DFT results

According to r²SCAN+U, cubic NiGe2F6 in Pa-3 has a modulus of elasticity in shear of 15 GPa and an E of 34 GPa. At the r2SCAN meta-GGA level, cubic HfPtAs in F-43m shows an E_form of -0.8 eV atom⁻¹. According to HSE06 hybrid DFT, pseudobrookite magnesium dititanate (elements: metals) has a ΔE for the lowest-energy site swap of two unlike atoms of 0.50 eV. According to r²SCAN+rVV10, monoclinic HgZn38PtTe40 in Pm has a V/N of 28 Å3/atom. At the r2SCAN meta-GGA level, hexagonal Rb3Ta3W13S32 in P-6 shows a modulus of elasticity in shear of 21 GPa and an E of 53 GPa. According to r²SCAN+rVV10, tetragonal Cs3Al12O4N10 in P-42m has a density of 3.19 g/cc, an energy relative to the most stable decomposition products of 121 meV atom⁻¹, a cohesion energy of 5.50 eV atom⁻¹ and an electronic density of states at the Fermi level N(EF) of 0.08 per eV per atom. When CoCl2 (R-3m) is measured, the formation enthalpy is -77.8 kcal/mol (298 K). According to r²SCAN+U+rVV10, tetragonal cobalt chloride in P42/nmc has an E_form of -1.0 eV atom⁻¹. According to the study of a defect in HSE06 (with r²SCAN+rVV10's lattice and size correction), hydrogen at an interstitial site (H_{i}) in cubic PdGe4O4 in F-43m has an interstitial H donor level below the CBM (HSE06) of 1.61 eV, a defect acceptor charge transition level (CTL) relative to EV from the HSE06 hybrid functional of 1.91 eV, an ionisation energy of the defect's deepest level with respect to the nearer band edge (HSE06) of 1.61 eV and a HSE06 formation energy of H_i⁺ at the VBM (H2 gas reference) of -0.52 eV. According to r²SCAN+rVV10, orthorhombic ordered Cs0.5Na0.5Se in Pmc21 has a density of 4.21 g/cc, an energy relative to the most stable decomposition products of 60 meV atom⁻¹ and a cohesion energy of 2.87 eV atom⁻¹. At the r2SCAN meta-GGA level, orthorhombic KSi3As2P in Pbam shows a V/N of 25 Å3/atom. At the r²SCAN+rVV10 level, hexagonal In3Mo2Te4Se3 in P-6 shows a V/N of 29 Å3/atom. At the RPBE level, a (0001)-oriented surface of trigonal FeCo7Cu2Te2 in P-3m1 (slab: large) shows a DFT-RPBE adsorption energy E_ads of H of 0.86 eV, a CO adsorption energy (RPBE) of 0.14 eV and a RPBE adsorption energy difference ΔE_H − ΔE_CO of 0.72 eV. At the GGA-PBEsol level, triclinic Cs2MgS3 in P-1 shows an E_form of -1.1 eV atom⁻¹. At the r2SCAN meta-GGA level, a (121)-oriented surface of tetragonal Mn5Al8 in I4/m (slab: large) shows an Ead of F using r²SCAN of -1.87 eV. According to r²SCANh, monoclinic Cu2CdSiTe2S2 in C2 has a calculated minimum vertical gap between the valence and conduction bands of 1.62 eV, a calculated energy gap including spin-orbit interaction of 1.57 eV, a density of 5.25 g/cc and an energy relative to the most stable decomposition products of 49 meV atom⁻¹. At the r²SCAN+U+rVV10 level, orthorhombic copper(II) chromate in Cmcm shows a maximum local magnetic moment of 0.73 Bohr magnetons, a saturation magnetization of 0.00 T and an energetic preference for ferromagnetism over the lowest-lying alternative ordering of -2 meV per magnetic atom. According to r2SCAN meta-GGA, monoclinic MgAl2SiP4 in Pc has a V/N of 21 Å3/atom. According to r2SCAN meta-GGA, monoclinic Mn2Ga9 in P21/c has a calculated Eg of 0.0 eV. According to SCAN, Sn2Nb2O7 in Cc has a total magnetic moment per atom of 0.0 Bohr magnetons per atom. According to r2SCAN meta-GGA, the (110) surface of Ti4N5 in P-1 has a WF of 3.8 eV. According to r2SCAN meta-GGA, a (01-18)-oriented surface of trigonal NaCa3La3Cd6As6Se5 in P3m1 has a γ_surf of 0.5 J/m2. At the r2SCAN meta-GGA level, orthorhombic W2Al3Si in C2221 shows a total magnetic moment per atom of 0.0 Bohr magnetons per atom. According to r²SCAN+rVV10, tetragonal Au3GeTe4 in I-42m has a bulk elastic modulus of 62 GPa. According to G₀W₀@r²SCAN, monoclinic Ge10Se17F6 in C2 has a quasi-particle gap from single-shot GW of 2.73 eV.